Computed values

When copper molybdate (CuMoO$_4$) (space group C2/c) is calculated with r2SCAN+U (remark: not an altermagnet), the spin polarisation of a current along its best direction is 0.00 %, the largest altermagnetic splitting is 0.00 eV and the mean altermagnetic splitting is 0.000 eV. We ran r2SCAN+U on manganese vanadium oxide (MnVO$_4$) (space group P2$_1$) and found that its spin polarisation of a current along its best direction is 0.00 %, its largest altermagnetic splitting is 0.00 eV, its mean altermagnetic splitting is 0.000 eV and its lead of the best altermagnetic order over the best other is -7.1 meV per magnetic atom. When Y$_2$MnNi$_2$ intermetallic (space group Cmce) is calculated with r²SCAN (remark: not an altermagnet), the spin polarisation of a current along its best direction is 0.00 %, the largest altermagnetic splitting is 0.00 eV and the mean altermagnetic splitting is 0.000 eV. When Mn$_4$SiO$_{10}$ (space group P4$_2$/mnm) is calculated with r2SCAN+U (remark: not an altermagnet), the spin polarisation of a current along its best direction is 0.00 %, the largest altermagnetic splitting is 0.00 eV and the mean altermagnetic splitting is 0.000 eV. When Mg2V3O8 (space group P63mc) is calculated with r2SCAN+U (remark: not an altermagnet, but too close in energy to one to be ranked), the spin polarisation of a current along its best direction is 0.00 %, the largest altermagnetic splitting is 0.00 eV and the mean altermagnetic splitting is 0.000 eV. When nickel chromium vanadium oxide (NiCrVO$_5$) (space group C2/c) is calculated with r²SCAN (remark: not an altermagnet), the spin polarisation of a current along its best direction is 0.00 %, the largest altermagnetic splitting is 0.00 eV and the mean altermagnetic splitting is 0.000 eV. When Cu$_2$O$_3$ (space group P2/c) is calculated with r2SCAN+U (remark: not an altermagnet), the spin polarisation of a current along its best direction is 0.00 %, the largest altermagnetic splitting is 0.00 eV and the mean altermagnetic splitting is 0.000 eV. We ran r²SCAN on CoNi3 (space group Pmma) (remark: not an altermagnet) and found that its spin polarisation of a current along its best direction is 0.00 %, its largest altermagnetic splitting is 0.00 eV and its mean altermagnetic splitting is 0.000 eV. When yttrium cobalt aluminum boride (YCo$_2$Al$_2$B) (space group P4/mmm) is calculated with r²SCAN (remark: not an altermagnet), the spin polarisation of a current along its best direction is 0.00 %, the largest altermagnetic splitting is 0.00 eV and the mean altermagnetic splitting is 0.000 eV. When iron aluminum boride (Fe$_2$AlB$_2$) (space group I4$_1$/amd) is calculated with r²SCAN (remark: not an altermagnet), the spin polarisation of a current along its best direction is 0.00 %, the largest altermagnetic splitting is 0.00 eV and the mean altermagnetic splitting is 0.000 eV. We ran r2SCAN+U on molybdenum oxide (Mo$_8$O$_{21}$) (space group Pc) (remark: not an altermagnet) and found that its spin polarisation of a current along its best direction is 0.00 %, its largest altermagnetic splitting is 0.00 eV and its mean altermagnetic splitting is 0.000 eV. We ran r2SCAN+U on manganese titanium oxide (MnTiO$_4$) (space group I4$_1$md) (remark: not an altermagnet) and found that its spin polarisation of a current along its best direction is 0.00 %, its largest altermagnetic splitting is 0.00 eV and its mean altermagnetic splitting is 0.000 eV. We ran r²SCAN on Mn$_2$O$_5$As (space group C2/c) and found that its spin polarisation of a current along its best direction is 0.00 %, its largest altermagnetic splitting is 0.00 eV, its mean altermagnetic splitting is 0.000 eV and its lead of the best altermagnetic order over the best other is 0.0 meV per magnetic atom. We ran r2SCAN+U on Ni2MnO2(BO3) (space group Pbam) and found that its spin polarisation of a current along its best direction is 0.00 %, its largest altermagnetic splitting is 0.00 eV, its mean altermagnetic splitting is 0.000 eV and its lead of the best altermagnetic order over the best other is -1.7 meV per magnetic atom. When Ba2Sr2MnFeTa2O12 (space group C2/m) is calculated with r²SCAN (remark: not an altermagnet), the spin polarisation of a current along its best direction is 0.00 %, the largest altermagnetic splitting is 0.00 eV and the mean altermagnetic splitting is 0.000 eV. We ran r2SCAN+U on tantalum vanadium oxide (TaVO$_4$) (space group I4$_1$md) (remark: not an altermagnet) and found that its spin polarisation of a current along its best direction is 0.00 %, its largest altermagnetic splitting is 0.00 eV and its mean altermagnetic splitting is 0.000 eV. When O3-type sodium chromium disulfide (space group R$\bar{3}$m) is calculated with r²SCAN, the spin polarisation of a current along its best direction is 0.00 %, the largest altermagnetic splitting is 0.00 eV and the mean altermagnetic splitting is 0.000 eV. We ran r2SCAN+U on titanium ruthenium oxide (TiRuO$_4$) (space group P$\bar{4}$2$_1$m) (remark: not an altermagnet) and found that its spin polarisation of a current along its best direction is 0.00 %, its largest altermagnetic splitting is 0.00 eV and its mean altermagnetic splitting is 0.000 eV. We ran r2SCAN+U on Mn$_2$NiSb$_2$O$_{10}$ (space group P4$_2$/mnm) (remark: not an altermagnet) and found that its spin polarisation of a current along its best direction is 0.00 %, its largest altermagnetic splitting is 0.00 eV and its mean altermagnetic splitting is 0.000 eV. When GaMn$_2$SrAsO$_3$ (space group I4mm) is calculated with r²SCAN (remark: not an altermagnet), the spin polarisation of a current along its best direction is 0.00 %, the largest altermagnetic splitting is 0.00 eV and the mean altermagnetic splitting is 0.000 eV. When CuFeO$_5$As (space group Pnnm) is calculated with r²SCAN (remark: not an altermagnet), the spin polarisation of a current along its best direction is 0.00 %, the largest altermagnetic splitting is 0.00 eV and the mean altermagnetic splitting is 0.000 eV. When CsCeCl3 (space group Pnma) is calculated with r2SCAN+U (remark: not an altermagnet), the spin polarisation of a current along its best direction is 0.00 %, the largest altermagnetic splitting is 0.00 eV and the mean altermagnetic splitting is 0.000 eV. We ran r2SCAN+U on gallium vanadium oxide (GaV$_2$O$_4$) (space group Cm) (remark: not an altermagnet) and found that its spin polarisation of a current along its best direction is 0.00 %, its largest altermagnetic splitting is 0.00 eV and its mean altermagnetic splitting is 0.000 eV. We ran r2SCAN+U on Cu2BeO3 (space group Cmc21) (remark: not an altermagnet) and found that its spin polarisation of a current along its best direction is 0.00 %, its largest altermagnetic splitting is 0.00 eV and its mean altermagnetic splitting is 0.000 eV.